1. Hf5Ca2O12 [No. 1]: r2SCAN calculated Kane energy EP of the lowest direct interband transition 0.04 eV